{"compound": "Ir2Zn2Ga", "space_group": "P4/mbm", "system": "Al incorporated on the Zn sublattice, 1 in 12", "method": "DFT (r2SCAN)", "density of states within about 0.4 eV of the Fermi level [states/eV per atom]": 0.289}